DFT results

Hg2Cd3Se3Te2 (No. 160); mBEEF (remark: doubtful: it includes the strain energy of another functional's geometry); formation energy from the elements: -0.45 eV/atom
Sr2CaB2Se6 (No. 12); PBEsol; formation energy from the elements: -1.05 eV/atom
Cd3Pb2Se5 (Imm2); mBEEF (remark: doubtful: it includes the strain energy of another functional's geometry); formation energy from the elements: -0.54 eV/atom
HfSn2S2Se4 (No. 8); vdW-DF-cx (remark: doubtful: it includes the strain energy of another functional's geometry); formation energy from the elements: -0.78 eV/atom
Au2SnSb (No. 26); mBEEF (remark: doubtful: it includes the strain energy of another functional's geometry); formation energy from the elements: -0.16 eV/atom
CdZn3SSe3 (No. 8); PET-OMat-S (machine-learned potential); formation energy from the elements: -0.70 eV/atom
LaPtSbO6 (No. 162); AM05 (remark: doubtful: it includes the strain energy of another functional's geometry); formation energy from the elements: -1.66 eV/atom
Ti2W2C3 (No. 166); MS1 (remark: doubtful: it includes the strain energy of another functional's geometry); formation energy from the elements: -0.19 eV/atom